{"formula": "Na3LiCd4Al4P8", "sg": "P1", "case": "(100) surface", "xc": "r²SCAN", "surface energy [J/m²]": 0.63}